HSE06 predicts that V2Si2O7 (Fd-3m) has a theoretical least direct gap of 3.64 eV. HSE06 gives RbPtPaS3 (Cmcm, no. 63) a theoretical least direct gap of 1.42 eV, a theoretical band gap with spin-orbit coupling of 1.26 eV and a theoretical least direct gap with spin-orbit coupling of 1.31 eV. HSE06 predicts that VSbO4 (P21/c) has a theoretical least direct gap of 2.78 eV and a theoretical band gap with spin-orbit coupling of 2.56 eV. HSE06 predicts that Nb2Co2GaBi (I-42d) has a theoretical least direct gap of 1.31 eV, a theoretical band gap with spin-orbit coupling of 1.25 eV and a theoretical least direct gap with spin-orbit coupling of 1.25 eV. HSE06 predicts that Li7US6 (R3, no. 146) has a theoretical least direct gap of 3.00 eV. HSE06 predicts that ZnCo(HPO3)2·5H2O (P-1, no. 2) has a theoretical least direct gap of 5.06 eV. HSE06 predicts that RbGaHfSe3 (P21/m) has a theoretical least direct gap of 0.53 eV, a theoretical band gap with spin-orbit coupling of 0.49 eV and a theoretical least direct gap with spin-orbit coupling of 0.53 eV. HSE06 gives double perovskite Sr2CoTeO6 a theoretical least direct gap of 3.25 eV and a theoretical band gap with spin-orbit coupling of 3.26 eV. r2SCAN+rVV10 gives Tl9GdSe6 (I4/m, no. 87) a theoretical least direct gap of 1.03 eV and a theoretical band gap with spin-orbit coupling of 0.52 eV. HSE06 predicts that NaMn2AsO6 (R3) has a theoretical least direct gap of 2.29 eV. HSE06 gives bismuthinite (Bi2S3) (Pnma) a theoretical least direct gap of 2.01 eV, a theoretical band gap with spin-orbit coupling of 1.46 eV and a theoretical least direct gap with spin-orbit coupling of 1.48 eV. Experimentally, Bi2S3 (Pnma) has a band gap of 1.3 eV (direct). Experimentally, Bi2S3 (Pnma) has a smallest direct gap of 1.7 eV (electrodeposited film). HSE06 gives KAc2US6 (R3, no. 146) a theoretical least direct gap of 2.82 eV. HSE06 predicts that Rb2SrPu3O12 (P-1) has a theoretical least direct gap of 2.81 eV. HSE06 gives C13H17NO3 (Cc, no. 9) a theoretical least direct gap of 5.17 eV and a theoretical band gap with spin-orbit coupling of 5.17 eV. HSE06 predicts that Ba4SiI4 (C2/m, no. 12) has a theoretical least direct gap of 0.81 eV, a theoretical band gap with spin-orbit coupling of 0.78 eV and a theoretical least direct gap with spin-orbit coupling of 0.81 eV. HSE06 predicts that Rb3AgHg2Cl8 (P-3m1, no. 164) has a theoretical least direct gap of 2.64 eV, a theoretical band gap with spin-orbit coupling of 2.58 eV and a theoretical least direct gap with spin-orbit coupling of 2.58 eV. HSE06 gives RbBiNiCl6 (P312) a theoretical least direct gap of 4.08 eV and a theoretical band gap with spin-orbit coupling of 3.91 eV. HSE06 gives AgCoRuF6 (P-31c, no. 163) a theoretical least direct gap of 2.71 eV. HSE06 gives YHfF7 (P21, no. 4) a theoretical least direct gap of 9.19 eV, a theoretical band gap with spin-orbit coupling of 9.15 eV and a theoretical least direct gap with spin-orbit coupling of 9.16 eV. HSE06 gives kurgantaite SrCaB5O9Cl·H2O a theoretical least direct gap of 7.32 eV and a theoretical band gap with spin-orbit coupling of 7.15 eV. HSE06 gives Na2MnSnS4 (C2, no. 5) a theoretical least direct gap of 2.47 eV and a theoretical band gap with spin-orbit coupling of 2.47 eV. Experimentally, NaSn0.5Mn0.5S2 (alloy, trigonal, R-3m) has a band gap of 0.7 eV. HSE06 gives Rb2Zn(SeO4)2·6H2O (P21/c, no. 14) a theoretical least direct gap of 6.08 eV and a theoretical band gap with spin-orbit coupling of 6.04 eV. HSE06 predicts that Li6Ac2O5(O2) (P-1) has a theoretical least direct gap of 5.26 eV, a theoretical band gap with spin-orbit coupling of 5.02 eV and a theoretical least direct gap with spin-orbit coupling of 5.20 eV. HSE06 gives CuScOS (P4/nmm, no. 129) a theoretical least direct gap of 2.66 eV and a theoretical band gap with spin-orbit coupling of 2.65 eV. r2SCAN+U+rVV10 predicts that HgCrCl2 (C2/m, no. 12) has a theoretical least direct gap of 1.94 eV and a theoretical band gap with spin-orbit coupling of 1.91 eV. r2SCAN predicts that SmDy2YN4 (P2/m, no. 10) (remark: 4f levels left out) has a theoretical least direct gap of 0.34 eV. HSE06 gives LiTl3Te2S6 (C2/m, no. 12) a theoretical least direct gap of 0.83 eV, a theoretical band gap with spin-orbit coupling of 0.47 eV and a theoretical least direct gap with spin-orbit coupling of 0.65 eV. r2SCAN+U predicts that Cu3Co3Te2O12 (I213) has a theoretical least direct gap of 1.13 eV and a theoretical band gap with spin-orbit coupling of 1.03 eV. HSE06 gives SrB12H12 (P31c) a theoretical least direct gap of 7.16 eV and a theoretical band gap with spin-orbit coupling of 7.11 eV. HSE06 gives NiSnF4 (C2, no. 5) a theoretical least direct gap of 4.08 eV and a theoretical band gap with spin-orbit coupling of 4.04 eV. r2SCAN predicts that LiSbTe3O12 (P2, no. 3) has a theoretical least direct gap of 2.36 eV and a theoretical band gap with spin-orbit coupling of 2.37 eV. HSE06 predicts that BaNd2Mo4O16 (C2/c, no. 15) (remark: 4f levels left out) has a theoretical least direct gap of 4.85 eV.